When Mo5Ta (P2/m) (+2% uniaxial strain along [100]) is calculated with CHGNet 0.3.0 (machine-learned potential), the energy relative to the unstrained cell is 1.816 meV/atom and the uniaxial stress, positive in tension is 1.791 GPa.
When AlCuS2 (P63/mmc) (+2.4% uniaxial strain along [11-20]) is calculated with vdW-DF-C09, the energy relative to the unstrained cell is 3.253 meV/atom and the uniaxial stress, positive in tension is 2.302 GPa.
We ran r2SCAN on Rb2HOBr (P21/m) (+0.5% uniaxial strain along [001]) and found that its energy relative to the unstrained cell is 0.047 meV/atom and its uniaxial stress, positive in tension is 0.114 GPa.
We ran PBEsol on Li4SrSb2 (R-3m) (+4.5% shear strain between [1-100] and [0001]) and found that its energy relative to the unstrained cell is 2.813 meV/atom and its shear stress is 0.878 GPa.
When PbCd3Se3Te (Pmm2) (+1.5% biaxial strain in the (010) plane) is calculated with r2SCAN, the energy relative to the unstrained cell is 2.231 meV/atom and the mean in-plane stress, positive in tension is 0.737 GPa.
When PdTa (P4/nmm) (-1.6% uniaxial strain along [100]) is calculated with SevenNet-0 (machine-learned potential), the energy relative to the unstrained cell is -0.143 meV/atom and the uniaxial stress, positive in tension is 0.170 GPa.
We ran r2SCAN on PbSnS2 (R-3m) (+1.5% biaxial strain in the (0001) plane) and found that its energy relative to the unstrained cell is 2.853 meV/atom and its mean in-plane stress, positive in tension is 1.214 GPa.
We ran r2SCANh on ZnHg3Se4 (R3m) (+1% biaxial strain in the (11-20) plane) and found that its energy relative to the unstrained cell is 1.521 meV/atom and its mean in-plane stress, positive in tension is 0.873 GPa.